DFT results

crystal & symmetry & theory & density [g/cm³] & mean distance to the nearest neighbour [Å] & lattice constant a [Å] & lattice constant c [Å] & mean distance from the Al site to its 4 nearest neighbours [Å] \\
\hline
GaAl$_3$N$_4$ & P3m1 & PBEsol & 4.013 & 1.902 & 3.130 & 20.16 & 1.899 \\